DFT results

At the HSE06 level, PrOF in P4/nmm, no. 129 (remark: doubtful) shows a calculated band gap of 2.77 eV.